Simulation summary

Task: estimate the PBEsol + Boltzmann transport result for Cu2Cd Laves phase [No. 194] (remark: the same calculation in r2SCAN missed its lab check).
Answer: ρ_ph along the a axis at 295 K 6.21 μΩ-cm, ρ_ph along the c axis at 295 K 7.96 μΩ-cm and directionally averaged electron-phonon resistivity at 295 K 6.70 μΩ-cm

Q: What does r2SCAN+rVV10 give for a free-standing (110) film of 4 cation layers cut from tetragonal (P42/nmc) ZrO2 (indexed on a 3.6 × 3.6 × 5.2 Å cell, in-plane lattice relaxed, with areas as cut, bare, held to its symmetry) (remark: this method missed its lab check; keeps its phase only while its symmetry is held)?
A: The (d_1,2 − d_bulk)/d_bulk for cation planes numbered from the surface (mean over both sides of the slab) is 3.4 % and the (d_2,3 − d_bulk)/d_bulk for cation planes numbered from the surface (mean over both sides of the slab) is 1.9 %.

Q: What does optB86b-vdW give for 3L MoS2 (AbA-BcB-CaC) (site order: bottom to top, uppercase = anion) (remark: not checked against measurements)?
A: The vertical distance between the adjacent surface atomic planes of layers 1 and 2, counted from the bottom is 3.039 Å and the vertical distance between the adjacent surface atomic planes of layers 2 and 3, counted from the bottom is 3.039 Å.

Q: What does PBEsol ΔSCF on r2SCAN+rVV10 geometries give for a surface Si atom (bonded to 4 O, and to N of the adsorbate; 1.5 Å below the adsorbate-free surface's top heavy atom) beside intact adsorbed NH3 on dried amorphous SiO2, with strained, exposed Si and 1.4 free OH per nm² (coverage 0.69 per nm²) (remark: its lab check passed, but had no case like this; one small patch, and a learned potential made the glass; the surface is metastable, as it has a lower form)?
A: The Si 2p3/2 core-electron binding energy (CEBE) from the adsorbate-free substrate's vacuum level on a scale anchored to one measured line is 109.17 eV and the Si 2p3/2 chemical shift referenced to the substrate's own Si 2p3/2 line is 0.60 eV.

Task: estimate the CCSD(T)//ωB97X-D3(BJ) result for OH⁻ formation from gaseous Nb(OH)3 by electron-induced ion-pair dissociation, leaving Nb(OH)2⁺ (remark: not checked against measurements; a ground state's spin is unsure).
Answer: E_th (thermochemical, 0 K) 9.97 eV

Task: estimate the r2SCAN-D4//ωB97X-D3(BJ) result for the gas-phase dissociation CaCl → Ca + Cl (remark: not checked against measurements).
Answer: bond strength (BDE, 0 K) 4.58 eV

Task: estimate the DFT-r2SCAN result for an O atom (bonded to 1 Ga and 2 Zn; 2.65 Å from the defect) at interstitial H (charge -1; as H on metal; nearest metals Ga at 1.6 Å, Ga at 2.1 Å, Ga at 2.9 Å, Zn at 3.1 Å and Zn at 3.2 Å) in amorphous Ga-Zn oxide (Ga:Zn = 2:1) (remark: such values missed their lab check; a learned potential made the glass; usually not the lowest form at this charge; includes a lasting rearrangement of the glass; the sign means little, as η is near 1).
Answer: ¹⁷O quadrupolar coupling constant C_Q 4.49 MHz and quadrupolar asymmetry parameter η_Q 1

Q: What does LAK on r2SCAN geometries give for a Zn atom (bonded to 4 O; 3.50 Å from the defect) at an O vacancy holding one H (charge -1; as H on metal; the missing O was bonded to 3 Ga; nearest metals Ga at 1.9 Å, Ga at 2.4 Å, Ga at 2.5 Å, Ga at 2.7 Å and Zn at 3.4 Å) in amorphous InGaZnO4 quenched at 3 K/ps (remark: such values missed their lab check; a learned potential made the glass; it may ionize in a larger cell; metals trap two of the electrons, and in HSE06 such forms are almost never as stable as charge +1)?
A: The ⁶⁷Zn quadrupole coupling constant (C_Q) is 30.1 MHz.

Task: estimate the transition-state theory with Eckart tunneling on r2SCAN-D4//ωB97X-D3(BJ) result for the addition channel of the gas-phase WO2Cl2 + H2 reaction leading to W(OH)2Cl2 (remark: not checked against measurements; needs a change of spin, so may be far slower; may be far slower at low pressure; a path in another spin may be far faster; strong spin-orbit coupling is left out).
Answer: log10(k_∞/cm³ molecule⁻¹ s⁻¹) at 100 °C on the singlet surface -43.3, log10(k_∞/cm³ molecule⁻¹ s⁻¹) at 200 °C on the singlet surface -37.4, log10(k_∞/cm³ molecule⁻¹ s⁻¹) at 300 °C on the singlet surface -33.3 and log10(k_∞/cm³ molecule⁻¹ s⁻¹) at 400 °C on the singlet surface -30.3

Task: estimate the r2SCAN+rVV10 result for wurtzite ZnO with Cd on 25% of the cation sites ((0001) film at -2% biaxial strain, one quasi-random Zn36Cd12O48 cell).
Answer: mean Z*_⊥(Zn), perpendicular to c 2.11 e, mean Born effective charge of zinc parallel to the c axis 2.21 e, mean Z*_⊥(Cd), perpendicular to c 2.20 e, mean Born effective charge of cadmium parallel to the c axis 2.32 e, mean Z*_⊥(O), perpendicular to c -2.13 e and mean Born effective charge of oxygen parallel to the c axis -2.24 e

Q: What does PBEsol ΔSCF on r2SCAN+rVV10 geometries give for a C atom (in C3H9AlN; bonded to 3 H and N; one of 3 alike) of reacted AlH3(NMe3) (split into C3H9AlN (on Ir) and 3 × H (on Ir)) on bare Ir(111) (coverage 0.98 per nm²) (remark: its lab check passed, but had no case like this; other products may be lower; the hole is probably overscreened in this small cell; a charge-transfer final state, so the main line may lie higher)?
A: The C 1s binding energy (referenced to the Fermi level, calibrated to one measured line) is 287.53 eV.

Task: estimate the DFT-r2SCAN result for the 12 non-hydroxyl O atoms (those within 4 Å of the defect) at interstitial H (charge -1; as a hydroxyl; nearest metals Zn at 2.4 Å, Ga at 2.5 Å, Zn at 2.6 Å, Ga at 2.7 Å and Zn at 2.7 Å) in amorphous mixed oxide of indium, gallium and zinc in the atomic proportions 1:2:1 (remark: not checked against measurements; a learned potential made the glass; it may ionize in a larger cell; metals trap two of the electrons, and in HSE06 such forms are almost never as stable as charge +1; without the cell's charged background, about 0.2 eV higher per unit of positive charge).
Answer: mean O 1s ΔBE (initial state, same atoms, defective minus defect-free) -0.06 eV

Task: estimate the r2SCAN+rVV10 result for the band of the Ge-H stretch of GeH bonded to three Ge (8 modes per cell) on Ge(100)-(2×1), with one H on each dimer atom (1.3 nm² cell).
Answer: mean bond distance of the stretching bonds 1.541 Å and interatomic force constant along the bond axis, from the Cartesian Hessian 15.1 eV/Å²

Task: estimate the optB88-vdW//rev-vdW-DF2 result for the Langmuir–Hinshelwood step cyclo[C(CHCH3)CHCHCHCHCH](a) + O(a) → cyclo[C(CHCH2)CHCHCHCHCH](a) + OH(a) over Mo(111) (remark: the same calculation in rev-vdW-DF2 missed its lab check).
Answer: ΔE‡ from the separately adsorbed reactants 0.83 eV

Q: What does DFT-r2SCAN give for polar orthorhombic (Pca21) ZrO2 with uncompensated vacancies on 1.56% of the O sites ((111) film at +2% biaxial strain, Zr32O63 cell) (remark: not checked against measurements)?
A: The lattice constant a is 5.330 Å, the lattice parameter b is 5.116 Å and the lattice parameter c is 5.122 Å.

Task: estimate the DFT-r2SCAN result for an O atom (bonded to 2 In and 1 Ga; 3.38 Å from the defect) at an O vacancy (charge 0; the missing O was bonded to 2 In and 1 Ga; nearest metals In at 1.7 Å, In at 1.8 Å, Ga at 2.4 Å, In at 3.0 Å and Ga at 3.4 Å) in amorphous mixed oxide of indium, gallium and zinc in the atomic proportions 3:2:1 (remark: such values missed their lab check; a learned potential made the glass).
Answer: ¹⁷O quadrupolar coupling constant C_Q 2.94 MHz and quadrupolar asymmetry parameter η_Q 0.87